First-principles data

At the DFT (PBEsol) level, NaAg3HfS4 (space group P-43m) (remark: without LO-TO splitting) shows a highest-frequency Γ mode without LO–TO splitting of 371 1/cm.